DFT results

amorphous ternary oxide containing gallium and zinc in a mole ratio of 2 to 1, O atom (neighbours Ga at 1.82 Å (which has 4 O), Ga at 1.92 Å (5 O), Ga at 1.94 Å (4 O); 2.7 Å from the defect) at an O vacancy (charge 0; the missing O was bonded to 2 Ga and 1 Zn; nearest metals Zn at 1.5 Å, Ga at 1.6 Å, Ga at 1.8 Å, Ga at 3.1 Å and Ga at 3.3 Å), spectrum broadened by 1 eV, photon energies calibrated using the experimental ZnO peak; LAK with a full core hole on r²SCAN geometries (remark: not checked against measurements; a learned potential made the glass); σ_peak (O K-edge absorption, 1st of 2 peaks): 1.33 Mb; O K-edge absorption cross section at the 2nd of 2 peaks: 0.77 Mb
bulk BaF2 [Fm-3m], etch reaction BaF2(s) + 2 NH3(g) → BaF2(NH3)2(g); RPBE//r²SCAN+rVV10 (remark: only r2SCAN+rVV10 has a lab check's verdict); energy of the overall reaction per atom removed: 1.83 eV
Si-O bond breaking in SiH(CH3)2-OSiH3 by water attack in aqueous solution, as a cluster model of a silylated oxide or low-k film, neat H₂O, direct path not via an adduct, 3 added explicit H₂O; ωB97M-V/SMD//B3LYP-D4 (remark: this method missed its lab check; the change with temperature is unreliable); overall free-energy barrier ΔG‡ (80 °C, largest climb from the reactants or any earlier minimum): 130.9 kJ mol⁻¹; log10 of the Eyring rate constant per bond (s⁻¹) in pure water at 80 °C: -6.5; overall free-energy barrier ΔG‡ (160 °C, largest climb from the reactants or any earlier minimum): 145.7 kJ mol⁻¹; log10 of the Eyring rate constant per bond (s⁻¹) in pure water at 160 °C: -4.6
the reaction MoO2(acac)2* → MoO(acac)2* + O* on Mo(110) precovered with 4.6 O per nm², 1.75 nm² cell, acac: acetylacetonate; rev-vdW-DF2 (remark: the barrier may be too high, as the path starts above the reactants' lowest state; the saddle has no imaginary mode on a rigid slab); transition-state Mo–O bond length for the bond being broken: 2.89 Å; net Bader charge on the adsorbate in the activated complex: -2.53 e; zero-point energy correction to the forward activation energy: -0.02 eV
tetragonal SrTiO3 [I4/mcm], Pd on Ti's site, charge -1, spin 1/2, about C1 symmetry; PBEsol on HSE06 geometries (remark: some of the distortion may be the host's own); total spin-up minus spin-down population of the O atoms: 0.35 electrons; total spin-up minus spin-down population of the Pd atoms: 0.54 electrons; total spin-up minus spin-down population of the Sr atoms: -0.01 electrons; total spin-up minus spin-down population of the Ti atoms: 0.11 electrons
initially bare anatase TiO2(001), after replacing 3.1 O per nm² by 2 F each, reaction O(surface) + 2 HF(g) → 2 F(surface) + H2O(g), 1.28 nm² cell; r²SCAN+rVV10 (remark: not checked against measurements; the starting surface has a lower form); coverage-averaged reaction energy, 0 → this coverage: -2.50 eV; mean energy change of the reaction on going from 1.6 nm⁻² to this coverage: -2.00 eV
MFM capacitor at V = 0 (film: Pca21 ZrO2 (001), both electrodes: W (110)), 8 cation planes thick, bcc W strained to fit the film, abrupt single-domain model, polarization counted from cubic fluorite, with 1/2 O removed for each outermost cation at its top interface, at the top electrode; LDA on r²SCAN+rVV10 geometries (remark: the same calculation in r2SCAN+rVV10 missed its lab check; includes any change in the interface's bonding); change in the interfacial barrier EC − EF on ferroelectric switching (P away from minus toward the electrode): 0.03 eV
In-Ga-Zn oxide (amorphous, 3:1:1 metal atomic ratio), O atom (bonded to 2 In, 1 Ga and 1 Zn; 2.86 Å from the defect) at an O vacancy holding two H (charge 0; as two H on metals; the missing O was bonded to 1 In and 2 Ga; nearest metals Ga at 2.0 Å, Ga at 2.2 Å, In at 2.7 Å, In at 3.4 Å and In at 3.6 Å); DFT-r2SCAN (remark: not checked against measurements; a learned potential made the glass; with the core hole its sign may differ); initial-state O 1s binding energy relative to the average for oxygen in the defect-free film: -0.20 eV; initial-state O 1s core-level binding energy shift relative to the same atom in the defect-free structure: 0.18 eV
wurtzite GaN [P63mc], H_i–F_N pair, N↑ − N↓ equivalent to 0 μB at q = +3 and 1 μB at q = +2; DFT-HSE06 (remark: one charge is never the lowest (negative U); the pair isn't bound at some charges; one vibration describes it poorly; from an extrapolated curve; such values missed their lab check); Huang–Rhys factor for lattice relaxation after the charge-state change +3 → +2, evaluated in charge state +2: 27
amorphous In-Ga-Zn oxide (In:Ga:Zn = 3:2:1), H atom (of a hydroxyl; nearest O at 0.999 and 1.68 Å; its O has Zn at 2.08 Å (which has 4 O), In at 2.15 Å (6 O), In at 2.32 Å (6 O)) at interstitial H (charge +1; as a hydroxyl; nearest metals In at 2.5 Å, Zn at 2.5 Å, Zn at 2.8 Å, In at 2.9 Å and In at 3.0 Å); HSE06 on r²SCAN geometries (remark: such values missed their lab check, which had only other elements; a learned potential made the glass); C_Q(²H): 0.201 MHz; ηQ: 0.06
the gas-phase protolysis Ru(CH3)Cp(CO)2 + HBr → RuCpBr(CO)2 + CH4; PW6B95-D3(BJ)//ωB97X-D3(BJ) (remark: the same calculation in ωB97M-V missed its lab check on activation energies); H(TS) − ΣH(isolated starting reactants) at 298 K for step 2 of 2 on the singlet path: 37.8 kJ mol⁻¹
Si-Si bond breaking in Si(OH)2-Si by OH⁻/N(CH3)4⁺ in water, edge site, ten-atom Si cage with H termination, (100)-face cluster model, associative mechanism, 3 additional explicit waters, preformed etchant complex at 1 mol/L; ωB97M-V/C-PCM//B3LYP-D4 (remark: this method missed its lab check); overall free-energy barrier ΔG‡ (25 °C, largest climb from the reactants or any earlier minimum): 58.4 kJ mol⁻¹; lg(k/s⁻¹) per bond from Eyring theory at 25 °C and c(preassociated etchant) = 1 mol/L: 2.6
Si(100)-(2×1):Br with one Br per dimer Si atom, one impact of a neutral 25 eV Xe atom, normal incidence, b(Br) = 0.93 Å and b(Si) = 0.70 Å, with Br 2.1 Å above the top and Si at it, Ts = 0 K, depth counted from the highest atom of the host, positive below; r²SCAN molecular dynamics (remark: one trajectory, not a mean); change in potential energy ΔU at t = 409.3 fs: 12.92 eV; change in potential energy ΔU at t = 535.3 fs: 10.47 eV
TiN(001)/a-HfO2/a-SiO2/TiN(001) with 1.7 nm⁻² of excess O, Si atom (bonded to 3 O at 1.61 to 1.67 Å and 1 Si at 2.41 Å; 1.5 Å from the defect's centre; 4.2 Å into the amorphous SiO2 from the electrode's outer plane) at an O vacancy (4.1 Å into the amorphous SiO2 from the electrode's outer plane) in a stack; PBEsol ΔSCF on r²SCAN geometries (remark: atoms' shifts narrowly missed their lab check; one small model of the interface; the stack has a lower, rebuilt form; the frozen core made Si's shifts 12% too large in test molecules); Si 2p core-level shift relative to the same atom in the defect-free structure: -0.68 eV; initial-state Si 2p binding energy shift relative to the same atom in the defect-free structure: -0.17 eV; final-state relaxation contribution to the Si 2p BE shift vs. the same atom with no defect: -0.51 eV
near-interface V_O–H defect in the o-Hf0.5Zr0.5O2(100)/a-SiO2 stack, d_int = 1.9 Å (in a-SiO2, from interface #1); HISS (remark: one site in one model; one charge is only metastable; the passivant doesn't stay bonded at the defect; the same calculation in HSE06 missed its lab check); position of the +1/0 level above the valence-band top of orthorhombic Hf0.5Zr0.5O2: 6.45 eV
monoclinic ZrO2, oxygen monovacancy (V_O), O site with CN = 4, charge q = 0, n_def = 1×10²⁰ cm⁻³, directional average; r²SCAN + T-matrix and Boltzmann transport (remark: this method missed its lab check; the host's anharmonic force constants fit less well than usual; a lower structure may have been missed; this charge state may not be the stable one); lattice thermal conductivity suppression (1 − κL/κL,0) at 300 K: 4.5 %; thermal resistivity increment ΔW (300 K): 4.4 m K/kW
Nb3Al [Pm-3n], free-standing 0.46 nm thick (100) film, 3 atomic layers, both faces Al/Nb-terminated; DFT-r2SCAN (remark: magnetic here, unlike the bulk, perhaps spuriously; functionals differ widely on its moments); highest atom-resolved magnetic moment: 0.40 μ_B; minimum atomic magnetic moment m_min (negative when opposite to the largest moment): 0.00 μ_B; net magnetic moment per 7-atom cell (sum of atomic moments): 1.67 μ_B
sinoite (Si2N2O), Ni_i diffusion, path: the lowest for long-range travel along one line, charge 0; DFT-r2SCAN (remark: a rival form or path lies close; not checked against measurements); migration barrier at a hydrostatic volumetric strain of -1.5%: 0.722 eV; migration barrier at a hydrostatic volumetric strain of +1.5%: 0.623 eV; activation energy for migration under +2% biaxial strain in the (001) plane: 0.647 eV; activation energy for migration with uniaxial stress along [100] giving -1% strain: 0.669 eV; activation energy for migration with uniaxial stress along [100] giving +1% strain: 0.665 eV
SiH3CH3(ads) → CH3(ads) + SiH3(ads) on the Si-terminated (10-12) surface of TaSi2 at a N(CH3)2 precoverage of 3.9 nm⁻², slab cell with a surface area of 1.53 nm²; RPBE//rev-vdW-DF2 (remark: the layer rearranges into a higher form than its reference, and a lower one may exist; only an estimate, as no saddle converged); apparent activation energy relative to the gas-phase reactant: 3.64 eV
(101) surface of α-cristobalite SiO2 with 4.9 Q³ silanols/nm², band of the bend of OH bonded to Si (mixed with the Si-O stretch of OH bonded to Si; the higher in wavenumber of 2 such; one mode per cell) at the reacting site after the step In-O-H* + HfCl4 → In-O-HfCl3* + HCl (earlier: InMe3 binds at O-H and loses Me as CH4, then H2O replaces the grafted group's Me with OH, releasing CH4 (twice)), 1.6 nm² per periodic cell; DFT-PBEsol (remark: such values missed their lab check in r2SCAN+rVV10; another conformer than in r2SCAN+rVV10; the product may have lower forms); harmonic frequency ω: 1084 cm-1
a Si dangling bond (backed by two Si and one Ge) near the interface of SiO2 on Si0.75Ge0.25(110) strained to Si, 0.8 Å into the Si0.75Ge0.25 from interface 2, total charge +1, reaction: Si-H + H on an anion → bare Si + H2; DFT-r2SCAN (remark: one path at one site in one model; the H2 is bound to the site; the reactants have a lower arrangement; the same calculation in HSE06 missed its lab check); energy of the reaction's starting state measured from an isolated uncharged dangling bond, H2 in vacuum and a hole at the Si0.75Ge0.25 valence-band top: 0.13 eV
amorphous In-Ga oxide (In:Ga = 2:1), O atom (neighbours In at 2.08 Å (which has 5 O), In at 2.18 Å (6 O), In at 2.18 Å (6 O), In at 2.25 Å (6 O)), defect-free, quenched sample 4; DFT-r2SCAN (remark: not checked against measurements; a learned potential made the glass); initial-state O 1s binding energy relative to the average for oxygen in the defect-free film: 0.45 eV
zinc-blende GaAs [F-43m], Rh_i, N↑ − N↓ equivalent to 1 μB at q = 0 and 0 μB at q = -1; DFT-r2SCAN (remark: one vibration describes it poorly; such values missed their lab check); Huang–Rhys factor for lattice relaxation after the charge-state change -1 → 0, evaluated in charge state 0: 32; effective phonon frequency ħΩ for charge state 0 in the 0/-1 configuration coordinate diagram: 8 meV; Huang–Rhys factor for lattice relaxation after the charge-state change 0 → -1, evaluated in charge state -1: 44; effective phonon frequency ħΩ for charge state -1 in the 0/-1 configuration coordinate diagram: 9 meV
amorphous In-Ga oxide (In:Ga = 3:1), O atom (bonded to 2 In and 2 Ga; 3.99 Å from the defect) at interstitial H (charge +1; as a hydroxyl; nearest metals Ga at 2.2 Å, In at 2.6 Å, In at 3.0 Å, Ga at 3.1 Å and In at 3.2 Å); LAK on r²SCAN geometries (remark: such values missed their lab check; a learned potential made the glass); C_Q(¹⁷O): 2.66 MHz